Calculated properties

1. iron(II) selenide [No. 129], nanosheet, 1L: rev-vdW-DF2 (remark: doubtful) E_form -0.20 eV per atom
2. O4TiW [No. 8]: PBEsol (remark: doubtful: the cell isn't fully relaxed) E_form -2.45 eV per atom
3. Al3As4Ga [No. 215]: MACE-MPA-0 (machine-learned potential) E_form -0.46 eV per atom
4. LaPtNiSi2 [I4mm]: PBEsol E_form -0.91 eV per atom
5. silicon dioxide [No. 182]: PBE E_form -2.78 eV per atom; vs lab value: SiO2 (quartz, P3121): formation enthalpy = -914.4 kJ/mol (298 K)
6. Sc2Ge2S5 [P-3m1], sheet, 1 layer: r²SCAN+rVV10 E_form -1.27 eV per atom
7. PbScAlSnO6 [R3]: SevenNet-0 (machine-learned potential) E_form -2.29 eV per atom
8. Nb3O10Ta [No. 6]: r²SCAN E_form -2.84 eV per atom
9. Co2PtNi [Pmmm]: PBEsol E_form -0.03 eV per atom
10. FeNi4 [No. 71]: PET-OMat-S (machine-learned potential) E_form -0.04 eV per atom
11. BiInSe3 [No. 160], nanosheet, 1L: PBE+D3(BJ) E_form -0.38 eV per atom
12. AuZnGa [P-62m]: r²SCAN E_form -0.13 eV per atom
13. AlBN2 [Pmc21]: AM05 E_form -1.26 eV per atom
14. Cd3Br2Cl4 [P-1]: PBEsol+D3(BJ) (remark: doubtful: it includes the strain energy of another functional's geometry) E_form -1.15 eV per atom
15. Ti3Co3GeSi2 [P-62m]: MACE-MPA-0 (machine-learned potential) E_form -0.73 eV per atom
16. MnNi [No. 166]: PBE (remark: doubtful: it includes the strain energy of another functional's geometry) E_form 0.12 eV per atom